First-principles data

Crystal & Symmetry & System & Method & Mean Ti 2p3/2 core-level binding energy from core-hole calculations [eV] & Maximum Ti 2p3/2 BE difference between sites [eV] \\
\hline
MnTi$_2$N$_2$ & P4/nmm & element: Ti & r²SCAN, with a core hole & 454.52 & 0.62 \\